DFT results

Calculations on Mg2CdS3 (Cmc21, #36) with hybrid DFT (HSE06) yield a calculated band gap of 3.69 eV.

With DFT (r2SCAN), we obtain for Zr3O (Imma, #74) a mass density of 6.68 g/cm3, a decomposition energy ΔEd (compound minus competing phases) of 6 meV per atom, a cohesive energy of the solid of 6.49 eV per atom and a density of states at the Fermi energy of 0.31 per eV per atom.

Calculations on LaCu2O4 (C2/c) with r²SCAN+U+rVV10 yield a bulk modulus of 161 GPa.

With hybrid DFT (HSE06), we obtain for AgCuGaAlTe4 (I-4) a calculated band gap of 1.51 eV.